Calculations on the first intermediate in the aqueous cleavage of the Si-O bond of SiF3-OSi(OH)2F (a cluster model of SiO2) by water (3 further explicit waters, in pure water, associative path; at this point: adduct) with ωB97M-V/SMD//B3LYP-D4 yield a Si–O(leaving group) Wiberg bond index of 0.69, an IAO charge on the central Si atom of 2.05 e and an IAO charge q(O) of the leaving atom of -1.03 e.

Calculations on the third transition state in the aqueous cleavage of the Si-O bond of Si(OSiH3)3-OH (a cluster model of SiO2) by two HF (3 further explicit waters, etchant at 1 mol/L, its parts already together, associative path; at this point: Si-O breaks) with ωB97M-V/SMD//B3LYP-D4 yield a Si–O(leaving group) Wiberg bond index of 0.21, an IAO charge on the central Si atom of 1.95 e and an IAO charge q(O) of the leaving atom of -0.74 e.

Calculations on the second transition state in the aqueous cleavage of the Si-O bond of Si(OSiH3)2(OH)-OSiH3 (a cluster model of SiO2) by acetic acid (3 further explicit waters, etchant at 1 mol/L, associative path; at this point: H transfer) with ωB97M-V/SMD//B3LYP-D4 yield a Si–O(leaving group) Wiberg bond index of 0.47, an IAO charge on the central Si atom of 1.86 e and an IAO charge q(O) of the leaving atom of -0.90 e.

Calculations on the second transition state in the aqueous cleavage of the Si-O bond of Si(OSiH3)2(SiH3)-OSiH3 (a cluster model of silicon's native oxide) by water (3 further explicit waters, in pure water, associative path; at this point: Si-O breaks and H transfer) with ωB97M-V/SMD//B3LYP-D4 yield a Si–O(leaving group) Wiberg bond index of 0.38, an IAO charge on the central Si atom of 1.50 e and an IAO charge q(O) of the leaving atom of -0.94 e.